Relaxed structures from a DFT study of the aqueous cleavage of the Si-C bond of SiF3-CH2Si(OH)3 (a cluster model of SiC or SiCO) by OH⁻; 3 further explicit waters

They can include metastable forms and fragments. Learned potentials proposed many of the starting structures.

The reactants' complex (1 C, 3 F, 12 H, 7 O and 2 Si atoms, charge -1, singlet), relaxed in B3LYP-D4 in a continuum of water:
25
pbc="F F F"
O 0.154 -0.992 0.338
Si -0.379 -0.311 -1.002
O -1.742 -1.01 -1.637
O 0.68 -0.372 -2.271
C -0.803 1.509 -0.662
Si 0.388 2.414 0.35
F 0.161 4.002 0.385
F 1.907 2.25 -0.13
F 0.388 1.984 1.893
O 2.656 -0.812 1.023
O -1.634 -0.974 2.242
O 3.335 -0.303 -1.56
O -3.635 -1.158 0.385
H 1.672 -0.909 0.791
H -2.485 -1.104 -0.994
H 1.644 -0.344 -2.053
H -0.945 2.049 -1.614
H -1.767 1.542 -0.122
H 2.933 -1.682 1.345
H -1.6 -0.104 2.666
H -0.899 -0.96 1.544
H 3.204 -0.524 -0.6
H 3.814 -1.059 -1.931
H -2.992 -1.106 1.139
H -4.057 -2.026 0.473

The products' complex (1 C, 3 F, 12 H, 7 O and 2 Si atoms, charge -1, singlet), relaxed in B3LYP-D4 in a continuum of water:
25
pbc="F F F"
O -0.635 -0.108 1.002
Si 1.006 -0.319 0.844
O 1.544 0.497 -0.486
O 1.706 0.362 2.156
C 1.426 -2.115 0.756
Si -1.298 -0.73 -2.575
F -1.15 -2.356 -3.088
F -1.464 0.877 -2.088
F -2.302 -0.449 -3.842
O 0.352 -0.482 -2.757
O -1.416 2.486 1.476
O 1.034 2.95 2.611
O -1.943 -1.216 -1.102
H -1.195 -0.502 0.285
H 1.173 0.21 -1.354
H 1.525 1.321 2.339
H 1.068 -2.652 1.649
H 0.951 -2.568 -0.129
H 0.837 -1.267 -3.054
H -2.006 -2.177 -0.996
H 1.525 3.571 2.05
H 0.126 2.908 2.218
H -2.151 2.493 2.108
H 2.515 -2.262 0.672
H -1.23 1.53 1.306

An intermediate (1 C, 3 F, 12 H, 7 O and 2 Si atoms, charge -1, singlet), relaxed in B3LYP-D4 in a continuum of water:
25
pbc="F F F"
O 0.142 -0.479 1.499
Si -1.328 -0.278 0.769
O -2.507 -1.085 1.602
O -1.694 1.318 0.884
C -1.339 -0.96 -0.948
Si -0.164 -0.197 -2.191
F -1.224 1.095 -2.551
F 1.042 -1.47 -1.939
F -0.263 -0.706 -3.756
O 1.776 1.644 2.109
O 1.663 -2.445 0.487
O 0.365 2.887 0.047
O 1.018 0.943 -1.808
H 0.705 -1.246 1.205
H -2.642 -0.856 2.534
H -1.002 1.962 0.576
H -2.369 -0.83 -1.322
H -1.151 -2.043 -0.865
H 1.568 1.953 3.004
H 1.483 -2.198 -0.448
H 1.276 -3.327 0.595
H 0.638 2.293 -0.69
H 0.945 2.612 0.793
H 1.194 0.858 1.968
H 1.867 0.552 -1.552

An intermediate (1 C, 3 F, 12 H, 7 O and 2 Si atoms, charge -1, singlet), relaxed in B3LYP-D4 in a continuum of water:
25
pbc="F F F"
O -0.032 2.521 2.442
Si -0.19 0.917 2.049
O -1.761 0.54 1.676
O 0.143 0.23 3.519
C 0.879 0.431 0.636
Si 0.345 1.239 -1.033
F -0.368 2.653 -0.361
F 1.835 2.064 -1.23
F -0.068 1.744 -2.622
O -1.191 0.33 -0.994
O 0.99 -2.776 -1.208
O -1.538 -2.267 -0.428
O 1.241 -0.27 -2.032
H -0.088 3.081 1.649
H -1.852 0.463 0.696
H 0.044 -0.73 3.59
H 0.83 -0.667 0.552
H 1.926 0.685 0.867
H -1.784 0.575 -1.718
H -1.706 -2.308 0.525
H 1.565 -2.947 -0.447
H -1.422 -1.296 -0.627
H 0.07 -2.717 -0.835
H 0.982 -0.282 -2.967
H 1.148 -1.213 -1.696
